Calculated properties

Within optB88-vdW on rev-vdW-DF2 geometries, an ordered monolayer of the thiol C12H26S (R-SH → RS* + ½ H2, R = dodecyl) on adsorbate-free W(110) surface (surface density 3.54 molecules per nm², 1 in each cell) (remark: not checked against measurements; noisy by about 0.05 eV) is found to have a work function of the uncoated surface of 5.06 eV. The reaction RuCpEt(CO)2 → Ru(C5H5)(CO)2* + Et* (RuCpEt(CO)2 = dicarbonyl(cyclopentadienyl)(ethyl)ruthenium) on Cu native-oxide surrogate, Cu₂O(100) with 5.6 bridging OH per square nanometer (1.43 nm² surface unit cell) was studied in optB88-vdW//r2SCAN+rVV10 (remark: r2SCAN+rVV10 missed its lab check on barriers; the saddle covers only part of the step), where its activation barrier (from the adsorbed state) equals 1.31 eV and its transition-state energy (relative to the separated reactants) equals 0.45 eV. Within PBEsol ΔSCF on r2SCAN+rVV10 geometries, a C atom (in C8H10O2Ru; bonded to 3 C and Ru; one of 2 alike) of reacted tricarbonyl(2,3-dimethylbutadiene)ruthenium (split into C8H10O2Ru (on Mo and O) and CO (on Mo)) on Mo(110) with half a monolayer of O adsorbed at three-fold hollows in a (2×1) pattern (adsorption density 0.89 nm⁻²) (remark: its lab check passed, but had no case like this; other products may be lower) is found to have a core-level C 1s binding energy (from the Fermi level, calibrated to one measured line) of 284.98 eV. Within PBEsol on r2SCAN geometries, the γ-line for a rigid shift of 1/2[11̄1] on the (110) plane of moly disilicide in I4/mmm (glide-plane interlayer distance 2.28 Å, biaxially compressed by 2% parallel to the slip plane) (remark: not checked against measurements) is found to have a unstable stacking fault energy (also relaxed sideways) of 2165 mJ/m². Within rev-vdW-DF2//r2SCAN+rVV10, the reaction [CH3S]* + MoCl5 → Cl* + [CH3S]MoCl4 at a full inhibitor layer of methanethiol (bound by MeSH → CH3S* + ½ H2; 6.2 per nm²) on TiN(100) (clean surface) (1.78 nm² surface unit cell) (remark: not checked against measurements; other bonds change too) is found to have a reaction energy (from the separated reactants to the separated products) of -0.31 eV. The oxygen vacancy complexed with the hydrogen interstitial in hafnium(IV) silicate in I4₁/amd (charge -3, C1 symmetry, local vibrational mode: the highest of 2, mainly a stretch of Hf-H) was studied in DFT-r2SCAN, where its isotope shift of the harmonic wavenumber (D in place of the defect's H) equals -489.0 cm-1 and its harmonic H/D wavenumber ratio (D in place of the defect's H) equals 1.404. Within RPBE on rescaled r2SCAN geometries, a free-standing (010) slab, 0.5 nm thick, of nickel monosilicide in Pnma (conduction along [001] at 300 K, 3 atomic planes thick) (remark: not checked against measurements) is found to have a ballistic conductance per width of 4.59 G₀/nm, a ballistic conductance per cross-sectional area of 0.699 ×10¹⁵ S/m², a ratio to the bulk's ballistic conductance per area of 1.43 and a ratio to the bulk's conductivity (at the same constant relaxation time) of 1.10. Within rev-vdW-DF2, CH₂CHCCH* + O* -> CHCHCCH* + OH* on Ru (101̄5) is found to have a C-H distance in the transition state (breaking bond) of 1.45 Å, a H-O distance in the transition state (forming bond) of 1.21 Å, a magnitude of the transition state's imaginary frequency (rigid slab) of 1351 cm-1, a net Bader charge on the adsorbate in the transition state of -1.52 e and a zero-point correction to the forward barrier of -0.14 eV.